{"compound": "C₉H₉ClO₃", "space_group": "P2₁", "method": "r2SCAN+rVV10", "band-gap shift per unit pressure [meV/GPa]": -152, "calculated band gap volume deformation potential [eV]": 1.74, "calculated direct-gap volume deformation potential a_V [eV]": 1.50, "bulk modulus of elasticity [GPa]": 11.5}
{"compound": "Y₂PtAuIn₄", "space_group": "Amm2", "method": "DFT (r2SCAN)", "hyperbolic window width [eV]": 0.00, "average imaginary part of the interband relative permittivity (800–2500 nm)": 27}
{"compound": "BaCa3Ge2", "space_group": "Pmc21", "method": "DFT (r2SCAN)", "average electron effective mass [m_0]": 0.28}
{"compound": "Mg₃Au₂Al", "space_group": "Ibam", "method": "DFT (r2SCAN)", "mean atoms-in-molecules (AIM) basin volume for Mg [Å³]": 6.9, "mean atoms-in-molecules (AIM) basin volume for Au [Å³]": 41.9, "mean atoms-in-molecules (AIM) basin volume for Al [Å³]": 9.9}
{"compound": "Sc4SbAs3", "space_group": "Cmmm", "method": "DFT (r2SCAN)", "calculated band-gap energy (incl. SOC) [eV]": 0.00}
{"compound": "YIrO₅", "space_group": "C2/c", "method": "DFT (r2SCAN)", "mean atoms-in-molecules (AIM) basin volume for Y [Å³]": 12.4, "mean atoms-in-molecules (AIM) basin volume for Ir [Å³]": 10.4, "mean atoms-in-molecules (AIM) basin volume for O [Å³]": 14.8}
{"compound": "Ru₅IrGa₆", "space_group": "Immm", "method": "DFT (r2SCAN)", "ruthenium 4d occupation number per atom": 7.5, "mean energy of the filled ruthenium 4d states measured from the Fermi level [eV]": -2.05, "iridium 5d occupation number per atom": 8.1, "mean energy of the filled iridium 5d states measured from the Fermi level [eV]": -2.84, "gallium 4s occupation number per atom": 0.9, "mean energy of the filled gallium 4s states measured from the Fermi level [eV]": -7.59}
{"compound": "manganese(II) ferrocyanide", "space_group": "P3̄1m", "method": "r2SCAN shifted to the HSE06 gap", "long-wavelength refractive index": 1.94, "high-frequency dielectric constant ε_∞": 3.75, "RI at 589 nm": 1.98, "Δn (long-wavelength limit)": 0.164, "birefringence Δn at 589 nm": 0.181, "Abbe number (ν_d)": 29}
{"compound": "Ti₃Co₂Zn₃", "space_group": "P6̄2m", "method": "DFT (r2SCAN)", "largest sphere-integrated spin magnetisation [μB]": 0.72, "average spin splitting in the highest 1 eV of occupied states [eV]": 0.014, "average spin splitting in the lowest 1 eV of unoccupied states [eV]": 0.008, "max. current spin polarization P_max [%]": 0.0, "energy by which the best altermagnetic configuration is favored over the best non-altermagnetic one [meV per magnetic atom]": 2.6}
{"compound": "La3Au2N", "space_group": "Cmcm", "method": "DFT (r2SCAN)", "bulk modulus B_0 [GPa]": 66}
{"compound": "Ba₄TeSe₂S", "space_group": "Imma", "method": "r2SCAN+rVV10", "principal component of the electric field gradient at the tellurium site [×10²¹ V/m²]": -1.31, "asymmetry parameter of the electric field gradient at Te": 0.58, "principal component of the electric field gradient at the sulfur site [×10²¹ V/m²]": 0.58, "asymmetry parameter of the electric field gradient at S": 0.29, "magnitude of C_Q(S) [MHz]": 0.969, "highest zero-field quadrupole resonance frequency of the S nuclei [MHz]": 0.491}
{"compound": "La2AgIn", "space_group": "P4/mmm", "method": "DFT (r2SCAN)", "ΔE_f [eV/atom]": -0.45}